formula	system	method	remark	reverse Ea relative to isolated adsorbed products [eV]
Cl–H bond cleavage (HCl* → Cl* + H*) on the F-covered (12.1 atoms/nm²) Si termination of tetragonal WSi2(112)	simulation cell of 1.24 nm² in the surface plane	rev-vdW-DF2	this method missed its lab check on clean surfaces' barriers; the surface itself rearranges; the layer rearranges into a higher form than its reference, and a lower one may exist; the layer has a lower arrangement that the search missed; the search may have missed a lower arrangement of the layer; may include a further rebuilding of the surface; the saddle is mainly another motion than the bond's breaking	1.83